Calculated properties

| crystal | symmetry | case | theory | result |
|---|---|---|---|---|
| alpha-aluminum(III) oxide | R-3c | Nb atom occupying an Al lattice site (Nb_{Al}), q = -1, S = 3/2, approximately C3 symmetry | r2SCAN on HSE06 geometries | combined contribution of all aluminum atoms to the net spin magnetisation 0.11 electrons; combined contribution of all niobium atoms to the net spin magnetisation 2.18 electrons; combined contribution of all oxygen atoms to the net spin magnetisation 0.71 electrons |
| wurtzite aluminium nitride | P6_3mc | B–Y complex (B_{Al}–Y_{Al}), q = +1, S = 1/2, approximate Cs symmetry | DD-PBE0 on HSE06 geometries | combined contribution of all aluminum atoms to the net spin magnetisation 0.01 electrons; combined contribution of all boron atoms to the net spin magnetisation 0.00 electrons; combined contribution of all nitrogen atoms to the net spin magnetisation 0.99 electrons; combined contribution of all yttrium atoms to the net spin magnetisation 0.00 electrons |